Simulation summary

CdZn₃O₄ in Pmn2₁ was studied in r2SCAN+rVV10, where its ρ_calc equals 6.11 g/cm³, its energy relative to the most stable decomposition products equals 33 meV/atom and its cohesive energy per atom equals 3.77 eV/atom.
Within r2SCAN meta-GGA, NaAlSiS₄ in I-4 is found to have a ρ_calc of 2.07 g/cm³.
Ba₂Mg₂SeS₃ in C2/m was studied in r2SCAN+rVV10, where its ρ_calc equals 3.84 g/cm³ and its cohesive energy per atom equals 4.51 eV/atom.
SmPt3B in P4mm was studied in r2SCAN meta-GGA, where its ρ_calc equals 15.35 g/cm³, its energy relative to the most stable decomposition products equals -39 meV/atom and its DOS at the Fermi level equals 0.13 per eV per atom.
PaNi in Cmcm was studied in DFT (PBEsol), where its ρ_calc equals 13.57 g/cm³ and its DOS at the Fermi level equals 1.06 per eV per atom.
thallium indium diselenide in P6₃/mmc was studied in r2SCAN+rVV10, where its ρ_calc equals 7.44 g/cm³, its energy relative to the most stable decomposition products equals 17 meV/atom and its cohesive energy per atom equals 3.25 eV/atom. In experiments on TlInSe2 (tetragonal, I4/mcm), the density is 7.18 g/cm³ (single crystal, 293 K).
D022 TaPt₃ in I4/mmm was studied in r2SCAN+rVV10, where its ρ_calc equals 20.61 g/cm³, its energy relative to the most stable decomposition products equals 11 meV/atom, its cohesive energy per atom equals 7.44 eV/atom and its DOS at the Fermi level equals 0.35 per eV per atom.
Within r2SCAN meta-GGA, RbNbO₂Br₂ in Amm2 is found to have a ρ_calc of 4.26 g/cm³ and a cohesive energy per atom of 4.75 eV/atom.
SrCdSbH in P4/nmm was studied in r2SCAN meta-GGA, where its ρ_calc equals 5.73 g/cm³ and its energy relative to the most stable decomposition products equals -2 meV/atom.
CaMgCd₂ in Fm-3m was studied in r2SCAN meta-GGA, where its ρ_calc equals 5.02 g/cm³, its energy relative to the most stable decomposition products equals 1 meV/atom, its cohesive energy per atom equals 1.76 eV/atom and its DOS at the Fermi level equals 0.52 per eV per atom.
Within r2SCAN meta-GGA, NaBeP in P4/nmm is found to have a ρ_calc of 2.22 g/cm³, an energy relative to the most stable decomposition products of 25 meV/atom and a cohesive energy per atom of 3.32 eV/atom.
LiZnI₇ in P1 was studied in r2SCAN meta-GGA, where its ρ_calc equals 4.26 g/cm³ and its cohesive energy per atom equals 1.83 eV/atom.
Within r2SCAN meta-GGA, BaCu2Sb4 in I4/mmm is found to have a ρ_calc of 6.03 g/cm³, an energy relative to the most stable decomposition products of 151 meV/atom, a cohesive energy per atom of 3.10 eV/atom and a DOS at the Fermi level of 0.38 per eV per atom.
Fe₆GeSi in Fm-3m was studied in r2SCAN meta-GGA, where its ρ_calc equals 7.55 g/cm³, its energy relative to the most stable decomposition products equals 4 meV/atom, its cohesive energy per atom equals 4.70 eV/atom and its DOS at the Fermi level equals 0.39 per eV per atom.
Within r2SCAN meta-GGA, Mo₆ReRh in Pm-3 is found to have a ρ_calc of 11.67 g/cm³, an energy relative to the most stable decomposition products of 62 meV/atom, a cohesive energy per atom of 5.84 eV/atom and a DOS at the Fermi level of 0.79 per eV per atom.
α-V2O5 in Pmmn was studied in r2SCAN meta-GGA, where its ρ_calc equals 3.39 g/cm³, its energy relative to the most stable decomposition products equals 9 meV/atom and its cohesive energy per atom equals 5.83 eV/atom. Experiment gives V2O5 (Pmmn) a density of 3.36 g/cm³ (shcherbinaite, synthetic) and a cohesive energy of 5.68 eV per atom (atomization enthalpy at 298 K, from measured heats, thermochemical cycle).
Cs₂LuF₅ in Imm2 was studied in r2SCAN meta-GGA, where its ρ_calc equals 5.62 g/cm³ and its cohesive energy per atom equals 4.92 eV/atom.
Within optB86b-vdW, Hg₃HfTe₂F₆ in P-3m1 is found to have a ρ_calc of 7.12 g/cm³ and an energy relative to the most stable decomposition products of 22 meV/atom.
KSbCl2F2 in C2/c was studied in r2SCAN+rVV10, where its ρ_calc equals 2.89 g/cm³, its energy relative to the most stable decomposition products equals 60 meV/atom and its cohesive energy per atom equals 3.46 eV/atom.
NaBaBi in P-62m was studied in r2SCAN+rVV10, where its ρ_calc equals 5.61 g/cm³, its energy relative to the most stable decomposition products equals -80 meV/atom and its cohesive energy per atom equals 2.94 eV/atom.
rubidium hydrogen selenide in P2₁/m was studied in r2SCAN+rVV10, where its ρ_calc equals 3.25 g/cm³ and its cohesive energy per atom equals 2.78 eV/atom.
Au₂Ga₅Sb in P-3m1 was studied in r2SCAN+rVV10, where its ρ_calc equals 8.32 g/cm³, its energy relative to the most stable decomposition products equals 44 meV/atom, its cohesive energy per atom equals 3.36 eV/atom and its DOS at the Fermi level equals 0.21 per eV per atom.
Within DFT (PBEsol), RhZr2N2 in I4/mmm is found to have a ρ_calc of 8.42 g/cm³ and a DOS at the Fermi level of 0.29 per eV per atom.
RbNa₃Mg₄F₁₂ in Cmcm was studied in DFT (PBEsol), where its ρ_calc equals 3.31 g/cm³.
CaNbO₃ in Imma was studied in r2SCAN meta-GGA, where its ρ_calc equals 4.87 g/cm³, its energy relative to the most stable decomposition products equals 81 meV/atom, its cohesive energy per atom equals 6.45 eV/atom and its DOS at the Fermi level equals 0.32 per eV per atom.
NiAs-type titanium arsenide was studied in rev-vdW-DF2, where its ρ_calc equals 5.83 g/cm³, its energy relative to the most stable decomposition products equals 20 meV/atom and its DOS at the Fermi level equals 0.88 per eV per atom.
CuScOS in P4/nmm was studied in DFT (PBEsol), where its ρ_calc equals 4.93 g/cm³.
Within r2SCAN meta-GGA, Li2Sn in I4/mmm is found to have a ρ_calc of 3.95 g/cm³, an energy relative to the most stable decomposition products of 22 meV/atom, a cohesive energy per atom of 2.53 eV/atom and a DOS at the Fermi level of 0.21 per eV per atom.
Na₂BaUOS₄ in P4/mmm was studied in r2SCAN meta-GGA, where its ρ_calc equals 4.42 g/cm³, its energy relative to the most stable decomposition products equals 157 meV/atom and its cohesive energy per atom equals 4.55 eV/atom.
Within r2SCAN meta-GGA, LaCd2SbO6 in P42/n is found to have a ρ_calc of 7.21 g/cm³ and a cohesive energy per atom of 4.64 eV/atom.
Lu₂Sc₂NH₄ in P-3m1 was studied in DFT (PBE), where its ρ_calc equals 6.82 g/cm³, its energy relative to the most stable decomposition products equals 48 meV/atom, its cohesive energy per atom equals 4.26 eV/atom and its DOS at the Fermi level equals 0.18 per eV per atom.
CuGeP2 in P-4m2 was studied in r2SCAN+rVV10, where its ρ_calc equals 4.49 g/cm³, its energy relative to the most stable decomposition products equals 41 meV/atom, its cohesive energy per atom equals 3.92 eV/atom and its DOS at the Fermi level equals 0.33 per eV per atom.